At the PBEsol level, 3C-AlN shows a shear modulus (VRH average) of 118.8 GPa, a VRH Young's modulus of 297.5 GPa, an elastic constant C11 of 286.1 GPa, an elastic constant C12 of 157.4 GPa and an elastic constant C44 of 178.9 GPa. As measured, AlN (P63mc) has a shear modulus of 131 GPa. As measured, AlN (hexagonal, P63mc) has a Young's modulus of 350 GPa (ceramic).
At the PET-OMAD-S (machine-learned potential) level, NbAl (Cmmm) shows a shear modulus (VRH average) of 57.72 GPa, a VRH Young's modulus of 152.7 GPa, a Poisson's ratio from the Hill-averaged bulk and shear moduli of 0.323, a longitudinal sound velocity vl (polycrystalline) of 6.034 km/s, an aggregate shear-wave velocity VS of 3.087 km/s and a Debye temperature derived from elastic moduli of 404.9 K.